crystal, space group, functional, net magnetization [μB/atom]
PbBiO₂Cl, I4mm, r2SCAN+rVV10, 0.0
CuBeP, F4̄3m, LAK, 0.0
YAuAl, Pnma, DFT-r2SCAN, 0.0
SrRh2Ge2, I4/mmm, DFT-r2SCAN, 0.0